| Crystal | Space group | System | Functional | Remark | DOS within ~0.2 eV of E_F [states/eV per atom] |
|---|---|---|---|---|---|
| (100)-oriented PtSrGe3 surface | I4mm | 6.7 Å thick | DFT-r2SCAN | doubtful | 0.426 |
| (100)-oriented BiInS2 surface | P2_1/m | 12.5 Å thick | DFT-HSE06 | - | 0.096 |
| (110)-oriented ZnPd5Pt4 surface | Pmmm | 4.5 Å thick | DFT-r2SCAN | - | 1.488 |
| (101)-oriented PdCoZr4 surface | P4/mcc | 8.2 Å thick | r2SCAN+rVV10 | - | 1.040 |